First-principles data

When a (110) slab of In2V2O7 [C2/m, no. 12] (15.4 Å thin film) is calculated with PBEsol, the theoretical band gap is 0.2 eV.
We ran HSE06 on a (001) film of MgYPd (about 13 Å thick (on the ordered crystal's own axes), with Yb for the outermost Y) and found that its theoretical band gap is 0.0 eV.
When a (110) film of Sc3BC3 (about 12 Å thick (on the ordered crystal's own axes), with Hf for the outermost Sc) is calculated with HSEsol+SOC, the theoretical band gap is 0.0 eV.
We ran HSE06 on the (10-10) surface of La2Fe3 [P-3m1] (3.5 Å film) and found that its theoretical band gap is 0.0 eV.
When a (100) thin film of CaMgPt2Al (thickness: approx. 10 Å) is calculated with vdW-DF3-opt1, the theoretical band gap is 0.0 eV.
We ran HSE06 on a (100) slab of RbLi2F3 [I4/mmm, no. 139] (7.7 Å thin film) and found that its theoretical band gap is 7.5 eV.
When a two-dimensional crystal of BiSBr [P21/m, no. 11] (3-layer stack) is calculated with HSE06+D3, the theoretical band gap is 2.2 eV. In the lab, bulk BiSBr (SbSI type, Pnma) shows a band gap of 1.88 eV.
When a (100) thin film of Ir2CoZn (thickness: approx. 9 Å) is calculated with HSE06, the theoretical band gap is 0.0 eV.